Simulation summary

rev-vdW-DF2 gives the reaction TaI$_{5}$* → TaI$_{4}$* + I* on Al-terminated Al$_{3}$Ta(110) precovered with 3.6 CH$_{3}$CH(CH$_{2}$)CH$_{3}$ per nm² (surface cell area 1.4 nm²) (remark: the layer rearranges into a higher form than its reference, and a lower one may exist) a breaking Ta-I bond distance at the TS of 3.43 Å, an absolute value of the transition-state imaginary frequency, frozen slab of 27 1/cm, a net adsorbate charge at the transition state from Bader analysis of -0.42 e and a ZPE correction to E$_{a}$,fwd of -0.01 eV.